Ba2LuVO6 (Fm-3m) | derived from G0W0 with the Bethe-Salpeter equation (from r²SCAN) | computed distance of the optical gap E_opt from 2.1 eV: 0.20 eV